DFT (r2SCAN) run on In6TeO12 in R-3, (21-34) slab, top layer O, then In6TeO10 finished: energy of occupied surface states above the valence band maximum = 1.17 eV, E_CBM − ESS (lowest unoccupied surface state) = 0.14 eV, scalar surface stress ½ Tr f (positive if tensile) = 0.9 N/m
DFT (r2SCAN) run on Ba3Ga4O9 in P-1, (001) slab, top layer Ga, then 3 O, Ba and BaGaO finished: energy of occupied surface states above the valence band maximum = 0.50 eV, scalar surface stress ½ Tr f (positive if tensile) = 0.5 N/m
DFT (r2SCAN) run on RbAlF4 in P4/mbm, (100) slab, top layer F, then RbAlF2 finished: energy of occupied surface states above the valence band maximum = 0.36 eV, E_CBM − ESS (lowest unoccupied surface state) = 0.61 eV, scalar surface stress ½ Tr f (positive if tensile) = 0.8 N/m
DFT (r2SCAN) run on CaBi2O4 in C2/c, (11-1) surface, ending in O over Bi, BiO, 2 O, O and Bi finished: energy of occupied surface states above the valence band maximum = 0.13 eV, scalar surface stress ½ Tr f (positive if tensile) = 0.0 N/m
DFT (r2SCAN) run on KHoW2O8 in C2/c, (22-1) surface, ending in O over KWO (remark: 4f levels left out) finished: energy of occupied surface states above the valence band maximum = 0.22 eV, scalar surface stress ½ Tr f (positive if tensile) = 0.6 N/m
DFT (r2SCAN) run on TmTaO4 in P2/c, (11-1) slab, top layer O, then 2 O (remark: 4f levels left out) finished: energy of occupied surface states above the valence band maximum = 0.29 eV, scalar surface stress ½ Tr f (positive if tensile) = 2.8 N/m
DFT (r2SCAN) run on monoclinic Ag2CO3, (10-1) slab, top layer 2 O, then C finished: energy of occupied surface states above the valence band maximum = 0.23 eV, scalar surface stress ½ Tr f (positive if tensile) = 0.5 N/m
r2SCAN+U run on LiCrSi2O6 pyroxene in P21/c, (110) slab, top layer 2 O, then 2 Cr finished: energy of occupied surface states above the valence band maximum = 0.85 eV, E_CBM − ESS (lowest unoccupied surface state) = 0.39 eV, scalar surface stress ½ Tr f (positive if tensile) = 0.7 N/m
DFT (r2SCAN) run on Ba4Nb2O9 in P63/m, (10-14) slab, top layer 3 O, then NbO2 finished: energy of occupied surface states above the valence band maximum = 0.27 eV, E_CBM − ESS (lowest unoccupied surface state) = 1.01 eV, scalar surface stress ½ Tr f (positive if tensile) = 0.6 N/m
DFT (r2SCAN) run on Li2CdSiS4 in Pmn21, (110) surface, ending in Cd over S finished: energy of occupied surface states above the valence band maximum = 0.17 eV, scalar surface stress ½ Tr f (positive if tensile) = 0.0 N/m
DFT (r2SCAN) run on α-PbO2-type SnO2 in Pbcn, (010) slab, top layer 2 O, then Sn finished: energy of occupied surface states above the valence band maximum = 0.36 eV, scalar surface stress ½ Tr f (positive if tensile) = 2.3 N/m
DFT (r2SCAN) run on alpha-SrCN2, (011) slab, top layer N, then SrC finished: energy of occupied surface states above the valence band maximum = 0.19 eV, E_CBM − ESS (lowest unoccupied surface state) = 0.14 eV, scalar surface stress ½ Tr f (positive if tensile) = -0.2 N/m
DFT (r2SCAN) run on ZnHfN2 in I41/amd, (001) slab, top layer N, then ZnHf finished: energy of occupied surface states above the valence band maximum = 0.34 eV, E_CBM − ESS (lowest unoccupied surface state) = 0.19 eV, scalar surface stress ½ Tr f (positive if tensile) = 3.9 N/m
DFT (r2SCAN) run on Tb3InS6 in Pnnm, (010) surface, ending in Tb over S and S (remark: 4f levels left out) finished: energy of occupied surface states above the valence band maximum = 0.68 eV, scalar surface stress ½ Tr f (positive if tensile) = 0.4 N/m
DFT (r2SCAN) run on CsNaMoO4·2H2O in P212121, (001) slab, top layer O, then O and H finished: energy of occupied surface states above the valence band maximum = 0.46 eV, scalar surface stress ½ Tr f (positive if tensile) = 0.2 N/m
DFT (r2SCAN) run on Ba2RuF8 in C2/m, (010) surface, ending in 2 F over Ba2RuF4 finished: energy of occupied surface states above the valence band maximum = 0.44 eV, scalar surface stress ½ Tr f (positive if tensile) = 0.4 N/m
DFT (r2SCAN) run on Y4N2Te2Se in C2/m, (010) slab, top layer Y4N2Te2Se, then Y4N2Te2Se finished: energy of occupied surface states above the valence band maximum = 0.36 eV, E_CBM − ESS (lowest unoccupied surface state) = 0.10 eV, scalar surface stress ½ Tr f (positive if tensile) = -0.1 N/m
DFT (r2SCAN) run on NaNd2OsO6 in P21/c, (010) slab, top layer O, then O (remark: 4f levels left out) finished: energy of occupied surface states above the valence band maximum = 0.55 eV, scalar surface stress ½ Tr f (positive if tensile) = -0.3 N/m
DFT (r2SCAN) run on SrZnO2 in Pnma, (001) slab, top layer O, then SrZn finished: energy of occupied surface states above the valence band maximum = 0.31 eV, scalar surface stress ½ Tr f (positive if tensile) = -1.3 N/m
r2SCAN+rVV10 run on SrTeO3·H2O in P21/c, (010) surface, ending in O over Te finished: energy of occupied surface states above the valence band maximum = 0.20 eV, scalar surface stress ½ Tr f (positive if tensile) = 0.5 N/m
DFT (r2SCAN) run on Na4OI2 in I4/mmm, (210) surface, ending in Na4OI2 over Na4OI2 finished: energy of occupied surface states above the valence band maximum = 0.65 eV, E_CBM − ESS (lowest unoccupied surface state) = 0.27 eV, scalar surface stress ½ Tr f (positive if tensile) = 0.1 N/m
DFT (r2SCAN) run on monoclinic Nb12WO33, (10-1) slab, top layer O, then half a layer of Nb, half a layer of O, O (out of 3 O), half a layer of Nb, 2 O (out of 3 O), half a layer of O, half a layer of Nb and O finished: energy of occupied surface states above the valence band maximum = 0.72 eV, scalar surface stress ½ Tr f (positive if tensile) = 2.3 N/m
r2SCAN+rVV10 run on Ba2OTe in P4/nmm, (101) slab, top layer Te, then Ba finished: energy of occupied surface states above the valence band maximum = 0.58 eV, scalar surface stress ½ Tr f (positive if tensile) = 0.4 N/m
DFT (r2SCAN) run on Sb2O5 in C2/c, (100) slab, top layer O, then Sb finished: energy of occupied surface states above the valence band maximum = 0.57 eV, scalar surface stress ½ Tr f (positive if tensile) = 1.8 N/m